First-principles data

Calculations on Cs2RbUS4 (space group P2/m) with r2SCAN+rVV10 shifted to the HSE06 gap yield a 589 nm refractive index along an indicatrix axis inclined at 51° to a of 2.08, a refractive index for 589 nm light polarised parallel to the b-axis of 2.27 and an index of refraction at 589 nm for light polarized 32° from the c-axis of 2.35.
Calculations on Ca₈RhAu₂ (space group C2/m) with r2SCAN yield a volume-normalized absorption cross section of a small nanosphere in water (400–700 nm) of 43 μm²/μm³ and a volume-normalized absorption cross section of a small nanosphere in water (700–1350 nm) of 8.1 μm²/μm³.
With r2SCAN, we obtain for Y₂MgAu₄Zn₃ (space group P4̄m2) a V_zz(Y) of 4.52 ×10²¹ V/m², a η_Q(Y) of 0.23, a V_zz(Mg) of -1.00 ×10²¹ V/m², a η_Q(Mg) of 0.00, a Mg quadrupolar coupling constant C_Q (absolute value) of 4.80 MHz and a Mg NQR frequency ν_NQR (highest line) of 1.44 MHz.
Calculations on CaYGa (space group P6₃/mmc) with r2SCAN yield a V_zz(Ca) of -0.12 ×10²¹ V/m², a η_Q(Ca) of 0.00, a Ca quadrupolar coupling constant C_Q (absolute value) of 0.115 MHz, a Ca NQR frequency ν_NQR (highest line) of 0.025 MHz, a V_zz(Y) of 0.23 ×10²¹ V/m² and a η_Q(Y) of 0.00.